CoCu [P-6m2]; DFT (PBEsol); lattice constant a: 2.461 Å; lattice constant c: 4.184 Å; density: 9.269 g/cm³; mean distance to the nearest neighbour: 2.461 Å; shortest distance from Co to its first shell of neighbours: 2.461 Å; longest distance from Co to its first shell of neighbours: 2.529 Å
SnGeO2 [P4/nmm], -0.75% biaxial strain in the (001) plane; rev-vdW-DF2; lattice constant a: 3.701 Å; lattice constant c: 9.265 Å; density: 5.844 g/cm³; mean distance to the nearest neighbour: 2.157 Å; shortest distance from O to its first shell of neighbours: 2.103 Å; longest distance from O to its first shell of neighbours: 2.211 Å
HfSn2SSe5, sheet, -0.5% uniaxial strain along a shortest lattice vector; DFT (PBE); lattice constant a: 3.788 Å; lattice constant b: 19.95 Å; mean distance to the nearest neighbour: 2.674 Å; height between the outermost atoms: 3.230 Å; shortest distance from Sn to its first shell of neighbours: 2.611 Å; longest distance from Sn to its first shell of neighbours: 2.786 Å
Ti2MoPtSi4 [Pm], pressurized to 4 GPa; DFT (PBEsol); lattice constant a: 4.733 Å; lattice constant b: 3.618 Å; lattice constant c: 6.746 Å; density: 7.253 g/cm³; mean distance to the nearest neighbour: 2.457 Å
Al2Cu [P-3m1], +1.2% biaxial strain parallel to (0001); DFT (PBE); lattice constant a: 2.893 Å; lattice constant c: 6.217 Å; density: 4.330 g/cm³; mean distance to the nearest neighbour: 2.578 Å; shortest distance from Cu to its first shell of neighbours: 2.578 Å; longest distance from Cu to its first shell of neighbours: 2.893 Å [experiment: unstrained Al2Cu (θ, I4/mcm): density 4.36 g/cm³]
PbCdSeTe [R3m], pressurized to 2 GPa; DFT (PBEsol); lattice constant a: 4.227 Å; lattice constant c: 20.57 Å; density: 8.235 g/cm³; mean distance to the nearest neighbour: 2.907 Å
Mg3ZnO4 [Pm-3m]; DFT (PBEsol); lattice constant a: 4.228 Å; density: 4.444 g/cm³; mean distance to the nearest neighbour: 2.114 Å
ZrWMo4N6 [P3m1], pressurized to 2 GPa; DFT (PBEsol); lattice constant a: 2.858 Å; lattice constant c: 17.13 Å; density: 10.18 g/cm³; mean distance to the nearest neighbour: 2.159 Å; shortest distance from Mo to its first shell of neighbours: 2.135 Å; longest distance from Mo to its first shell of neighbours: 2.196 Å
Sr2RuNbO6 [P4/mmm], -1% uniaxial strain along [001]; DFT (PBEsol); lattice constant a: 5.612 Å; lattice constant c: 3.931 Å; density: 6.239 g/cm³; mean distance to the nearest neighbour: 2.126 Å; shortest distance from Ru to its first shell of neighbours: 1.966 Å; longest distance from Ru to its first shell of neighbours: 2.012 Å
V4AlC3 MAX phase [P63/mmc], +4.5% biaxial strain in the (0001) plane; DFT (PBE); lattice constant a: 3.057 Å; lattice constant c: 22.19 Å; density: 4.933 g/cm³; mean distance to the nearest neighbour: 2.164 Å; shortest distance from C to its first shell of neighbours: 2.037 Å; longest distance from C to its first shell of neighbours: 2.138 Å [experiment: unstrained V4AlC3 (P63/mmc): a = 2.93, c = 22.74 Å, density 5.16 g/cm³ (theoretical density from lattice parameters)]
MnVC2 [P-6m2]; DFT (PBEsol); lattice constant a: 2.685 Å; lattice constant c: 5.283 Å; density: 6.541 g/cm³; mean distance to the nearest neighbour: 2.009 Å; shortest distance from Mn to its first shell of neighbours: 1.980 Å; longest distance from Mn to its first shell of neighbours: 1.980 Å
AgY2Ge2 [P4/mbm]; DFT (PBE); lattice constant a: 7.158 Å; lattice constant c: 4.275 Å; density: 6.533 g/cm³; mean distance to the nearest neighbour: 2.761 Å
CaCeCuO4 [Aem2]; DFT-LDA; lattice constant a: 5.463 Å; lattice constant b: 5.090 Å; lattice constant c: 12.01 Å; density: 6.121 g/cm³; mean distance to the nearest neighbour: 2.031 Å; shortest distance from Ca to its first shell of neighbours: 2.206 Å
Hf2Zr2CN3 [R3m], +1% strain applied along the [0001] axis; DFT (PBEsol); lattice constant a: 3.211 Å; lattice constant c: 31.89 Å; density: 10.38 g/cm³; mean distance to the nearest neighbour: 2.260 Å; shortest distance from Hf to its first shell of neighbours: 2.233 Å; longest distance from Hf to its first shell of neighbours: 2.312 Å
ordered Sn0.5Ge0.5Se, nanosheet, uniaxial strain of +1% parallel to the shortest primitive vector; DFT (PBE); lattice constant a: 4.149 Å; lattice constant b: 4.388 Å; mean distance to the nearest neighbour: 2.626 Å; height between the outermost atoms: 2.691 Å; shortest distance from Ge to its first shell of neighbours: 2.546 Å; longest distance from Ge to its first shell of neighbours: 2.700 Å
Pt3NiGe2Si2 [Pm], -2.4% uniaxial strain along [001]; DFT (PBEsol); lattice constant a: 5.563 Å; lattice constant b: 7.254 Å; lattice constant c: 5.847 Å; density: 11.90 g/cm³; mean distance to the nearest neighbour: 2.396 Å; shortest distance from Si to its first shell of neighbours: 2.344 Å
ordered Ge0.25Si0.75O2 [C2], +1.6% strain applied along the [010] axis; DFT (r2SCAN); lattice constant a: 7.051 Å; lattice constant b: 7.164 Å; lattice constant c: 6.936 Å; density: 2.700 g/cm³; mean distance to the nearest neighbour: 1.626 Å; shortest distance from O to its first shell of neighbours: 1.611 Å
Na2Mn3VO8 [R-3m], pressurized to 4 GPa; DFT (PBEsol); lattice constant a: 5.881 Å; lattice constant c: 14.57 Å; density: 4.450 g/cm³; mean distance to the nearest neighbour: 1.955 Å; shortest distance from V to its first shell of neighbours: 1.957 Å; longest distance from V to its first shell of neighbours: 1.957 Å
β-gallium sesquioxide, +3% strain applied along the [010] axis; DFT (PBEsol); lattice constant a: 12.09 Å; lattice constant b: 3.142 Å; lattice constant c: 5.818 Å; density: 5.809 g/cm³; mean distance to the nearest neighbour: 1.868 Å; shortest distance from O to its first shell of neighbours: 1.840 Å [experiment: Ga2O3 (C2/m): a = 4.982, c = 13.433 Å (298 K, on the paper's own axes); unstrained Ga2O3 (β, C2/m): density 5.95 g/cm³]
ZrTaSnSe6 [P3m1], +1% strain applied along the [11-20] axis; r2SCAN+D3(BJ); lattice constant a: 3.705 Å; lattice constant c: 18.57 Å; density: 6.465 g/cm³; mean distance to the nearest neighbour: 2.660 Å; shortest distance from Ta to its first shell of neighbours: 2.632 Å; longest distance from Ta to its first shell of neighbours: 2.640 Å
InGa3Al2N6 [Cm], +2% uniaxial strain along [100]; DFT (PBEsol); lattice constant a: 12.12 Å; lattice constant b: 3.196 Å; lattice constant c: 7.585 Å; density: 5.416 g/cm³; mean distance to the nearest neighbour: 1.936 Å; shortest distance from In to its first shell of neighbours: 2.092 Å
Ti3Nb2N5 [Immm], -1% biaxial strain parallel to (001); DFT (r2SCAN); lattice constant a: 2.992 Å; lattice constant b: 4.271 Å; lattice constant c: 15.51 Å; density: 6.692 g/cm³; mean distance to the nearest neighbour: 2.116 Å; shortest distance from N to its first shell of neighbours: 2.092 Å
Sn4Ge3Si5 [Cm], +2% biaxial strain parallel to (010); DFT-LDA; lattice constant a: 11.59 Å; lattice constant b: 4.061 Å; lattice constant c: 13.97 Å; density: 4.207 g/cm³; mean distance to the nearest neighbour: 2.452 Å; shortest distance from Si to its first shell of neighbours: 2.329 Å
ordered Y3Sc0.5In0.5N4 [C2/m]; DFT-LDA; lattice constant a: 21.89 Å; lattice constant b: 3.367 Å; lattice constant c: 5.843 Å; density: 6.236 g/cm³; mean distance to the nearest neighbour: 2.349 Å; β of the conventional cell: 95.40 °